First-principles data

Mg$_{2}$MnAs$_{2}$O$_{8}$ [P-1] by DFT (PBEsol) → calculated VBM–CBM gap 0.74 eV
Co$_{4}$AuSn$_{5}$ [P4/mmm], fixed Co$_{4}$AuGa$_{5}$ cell by DFT (PBEsol) → average DOS within approximately ±0.2 eV of the Fermi level 0.648 states/eV per atom, near-E$_{F}$ spin polarization -15.32 %, max. atomic spin moment m$_{s}$ 0.190 μB
Nb$_{2}$AlC MAX phase by DFT (r2SCAN) → E$_{form}$ -0.63 eV/atom
WTe3Se8 [R-3m] by rev-vdW-DF2 → E$_{form}$ -0.04 eV/atom